- tetragonal Ba2TiSnO6 in P4/mmm: PBE0 calculated electronic band gap 4.36 eV
- monoclinic Hf3Zr2N5(100) slab in C2/m, 14.0 Å slab: DFT (PBE) E_vac − E_F 3.93 eV